With PBEsol+DMFT, we obtain for zinc nickel bromide (ZnNi₂Br₆) in P-31m, No. 162 a largest lasting moment of a d shell in the paramagnet of 1.870 μB and a largest instantaneous moment of a d shell of 1.906 μB.
Calculations on MgWMn2B4 in Pmmm (on the lattice of MgCrMn2B4) with PBEsol+DMFT yield a largest lasting moment of a d shell in the paramagnet of 0.485 μB, a largest instantaneous moment of a d shell of 1.929 μB and a mass enhancement of the quasiparticles of 1.536.
Calculations on C15 YNi₂ with PBEsol+DMFT yield a largest lasting moment of a d shell in the paramagnet of 0.056 μB, a largest instantaneous moment of a d shell of 1.022 μB and a mass enhancement of the quasiparticles of 1.251.
Calculations on TiMnCoGa intermetallic in F-43m, No. 216 (-0.8% biaxial strain parallel to (001)) with PBEsol+DMFT yield a largest lasting moment of a d shell in the paramagnet of 1.188 μB, a largest instantaneous moment of a d shell of 2.135 μB and a mass enhancement of the quasiparticles of 1.911.
Calculations on D019 Ni₃In (-0.8% axial strain in the [0001] direction) with PBEsol+DMFT yield a largest lasting moment of a d shell in the paramagnet of 0.180 μB, a largest instantaneous moment of a d shell of 1.002 μB and a mass enhancement of the quasiparticles of 1.863.
Calculations on CoNi₇ intermetallic in Fm-3m, No. 225 with PBEsol+DMFT yield a largest lasting moment of a d shell in the paramagnet of 1.354 μB, a largest instantaneous moment of a d shell of 1.781 μB and a mass enhancement of the quasiparticles of 2.526.
Calculations on TiZrCN in R3m, No. 160 with PBEsol+DMFT yield a largest lasting moment of a d shell in the paramagnet of 0.043 μB, a largest instantaneous moment of a d shell of 1.472 μB and a mass enhancement of the quasiparticles of 1.080.
With PBEsol+DMFT, we obtain for magnesium vanadium oxide (MgV₂O₅) in Cmcm, No. 63 (under 6 GPa pressure) a largest lasting moment of a d shell in the paramagnet of 1.011 μB and a largest instantaneous moment of a d shell of 1.592 μB.
With PBEsol+DMFT, we obtain for CoIr3 in I4/mmm a largest lasting moment of a d shell in the paramagnet of 0.490 μB, a largest instantaneous moment of a d shell of 1.564 μB and a mass enhancement of the quasiparticles of 1.344.
Calculations on Mn2NiZnC in P4/mmm with PBEsol+DMFT yield a largest lasting moment of a d shell in the paramagnet of 2.024 μB and a largest instantaneous moment of a d shell of 2.652 μB.
With PBEsol+DMFT, we obtain for FePt4Zn in P4/mmm (-4.5% biaxial strain in the (001) plane, other dimensions held) a largest lasting moment of a d shell in the paramagnet of 2.248 μB and a largest instantaneous moment of a d shell of 2.608 μB.
With PBEsol+DMFT, we obtain for CoNiAl₂ intermetallic in I4/mmm, No. 139 a largest lasting moment of a d shell in the paramagnet of 0.291 μB, a largest instantaneous moment of a d shell of 1.335 μB and a mass enhancement of the quasiparticles of 1.427.